DFT results

At the spin-polarized r2SCAN+rVV10 on geometries relaxed without spin level, a shorted capacitor of polar (Pca21) Hf0.5Zr0.5O2 (001) between O-ended IrO2(100) electrodes (8 cation planes thick, ordered alloy, rutile IrO2 strained to fit the film, abrupt single-domain model, polarization counted from cubic fluorite, with 1/2 O added and 1/2 H added for each outermost cation at its top interface, polarized toward the top interface) (remark: not checked against measurements; the reference film became distorted at an interface; includes any change in the interface's reconstruction) shows an interface hydroxylation energy vs. O₂ and H₂ at 0 K, without corrections of -2.26 eV per OH added.
At the PBEsol on r2SCAN+rVV10 geometries level, a shorted capacitor of polar (Pca21) Hf0.5Zr0.5O2 (111) between Ir(111) electrodes (6 cation planes thick, ordered alloy, fcc Ir strained to fit the film, abrupt single-domain model, polarization counted from cubic fluorite, with 1/2 O added and 1/2 H added for each outermost cation at its top interface, polarized away from the top interface) (remark: not checked against measurements; includes any change in the interface's reconstruction) shows an interface hydroxylation energy vs. O₂ and H₂ at 0 K, without corrections of -2.28 eV per OH added.